DFT results

Within r2SCAN+rVV10, a-Zn0.65Sn0.15Al0.13Si0.07O1.285 (remark: a learned potential made the glass) is found to have a density of 5.258 g/cm³, a Young's modulus of 102 GPa, a mean coordination of the cations of 4.53, a mean bond length of 1.956 Å and a formation energy of -1.97 eV/atom.
Within r2SCAN with HSE06's shift, a-Si0.5Y0.23P0.21Ba0.06O1.93 (remark: a learned potential made the glass) is found to have a computed Tauc gap of 6.82 eV and a refractive index at 633 nm of 1.618.
a-As19S5Se76 was studied in r2SCAN+rVV10 (remark: a learned potential made the glass), where its density equals 4.192 g/cm³, its Young's modulus equals 12.6 GPa, its mean coordination equals 2.19, its mean bond length equals 2.380 Å and its formation energy equals 0.0347 eV/atom.
a-As18Ge10S41Sb31 was studied in r2SCAN with HSE06's shift (remark: a learned potential made the glass), where its refractive index at 1550 nm equals 3.454.
amorphous Al80P20 oxide was studied in r2SCAN+rVV10 (remark: a learned potential made the glass), where its density equals 2.854 g/cm³, its Young's modulus equals 109 GPa, its mean coordination of the cations equals 4.37, its mean bond length equals 1.746 Å and its formation energy equals -3.03 eV/atom.
Within r2SCAN+rVV10, amorphous Hf57La32Y11 oxide (remark: a learned potential made the glass) is found to have a density of 7.869 g/cm³, a Young's modulus of 118 GPa, a mean coordination of the cations of 6.55, a mean bond length of 2.261 Å and a formation energy of -3.77 eV/atom.
Within r2SCAN+rVV10, a-As20Sb34Te46 (remark: a learned potential made the glass) is found to have a density of 5.744 g/cm³, a Young's modulus of 22.2 GPa, a mean coordination of 2.72, a mean bond length of 2.804 Å and a formation energy of 0.0432 eV/atom.
a-ZrYAlOxNy (Zr:Y:Al = 80:13:7, O:N = 67:33) was studied in r2SCAN+rVV10 (remark: a learned potential made the glass), where its density equals 5.266 g/cm³, its Young's modulus equals 139 GPa, its mean coordination of the cations equals 5.85, its mean bond length equals 2.154 Å and its formation energy equals -2.95 eV/atom.